DFT results

DFT (LDA) predicts that HfO2 (polar orthorhombic Pca2₁) doped with Be on 6.25% of the cation sublattice and charge-balanced by vacancies on 3.12% of O sites (zero stress, one Hf30Be2O62 special quasirandom structure (SQS)) (remark: not checked against measurements) has a Hill-averaged bulk modulus of 217 GPa and a modulus of rigidity (Hill average) of 100 GPa. DFT-HSE06 gives Zr-doped polar orthorhombic (Pca2_1) HfO2 with Zr on 25% of cation sites, the dopants filling adjacent cation planes normal to the polar phase's c axis in turn (Hf24Zr8O64 cell at its equilibrium lattice parameters) (remark: not checked against measurements) a Hill-averaged bulk modulus of 219 GPa and a modulus of rigidity (Hill average) of 117 GPa. DFT-PBEsol predicts that ZrO2 (polar orthorhombic Pca2₁) doped with Pb on 6.25% of the cation sublattice and charge-balanced by vacancies on 3.12% of O sites (zero stress, one Zr30Pb2O62 special quasirandom structure (SQS)) (remark: not checked against measurements) has a Hill-averaged bulk modulus of 177 GPa and a modulus of rigidity (Hill average) of 90 GPa. r2SCAN+rVV10 predicts that Hf0.5Zr0.5O2 (polar orthorhombic Pca2₁) doped with Lu on 18.8% of the cation sublattice and charge-balanced by vacancies on 4.69% of O sites (zero stress, one Hf13Zr13Lu6O61 special quasirandom structure (SQS)) (remark: not checked against measurements; the polar phase is strongly distorted) has a Hill-averaged bulk modulus of 213 GPa and a modulus of rigidity (Hill average) of 91 GPa. DFT (LDA) gives Hf0.5Zr0.5O2 (polar orthorhombic Pca2₁) doped with Fe on 6.25% of the cation sublattice and charge-balanced by vacancies on 1.56% of O sites (zero stress, one Hf15Zr15Fe2O63 special quasirandom structure (SQS)) (remark: not checked against measurements) a Hill-averaged bulk modulus of 207 GPa and a modulus of rigidity (Hill average) of 102 GPa. DFT-PBEsol gives charge-compensated Al/Si co-doped polar orthorhombic Hf0.5Zr0.5O2 (Pca2_1) with Al on 12.5% and Si on 6.25% of cation sites and vacancies on 3.12% of O sites (zero stress, one Hf13Zr13Al4Si2O62 special quasirandom structure (SQS)) (remark: not checked against measurements; uncertain, as one strain is very soft) a Hill-averaged bulk modulus of 136 GPa and a modulus of rigidity (Hill average) of 53 GPa. DFT-r2SCAN predicts that ZrO2 (polar orthorhombic Pca2₁) doped with Sm on 12.5% of the cation sublattice and charge-balanced by vacancies on 3.12% of O sites (zero stress, one Zr28Sm4O62 special quasirandom structure (SQS)) (remark: not checked against measurements; a more distorted form of the stress-free polar phase is lower) has a Hill-averaged bulk modulus of 197 GPa and a modulus of rigidity (Hill average) of 85 GPa. DFT-r2SCAN gives HfO2 (polar orthorhombic Pca2₁) doped with La on 12.5% of the cation sublattice and charge-balanced by vacancies on 3.12% of O sites (zero stress, one Hf28La4O62 special quasirandom structure (SQS)) (remark: not checked against measurements) a Hill-averaged bulk modulus of 185 GPa and a modulus of rigidity (Hill average) of 79 GPa.